DFT results

* gas-phase dissociative electron attachment e⁻ + Mg(iPr-amd)2 → Mg(iPr-amd) + iPr-amd⁻, iPr-amd: N,N'-diisopropylacetamidinato: ωB97M-V//ωB97X-D3(BJ) (remark: not checked against measurements) thermochemical threshold at 0 K 2.79 eV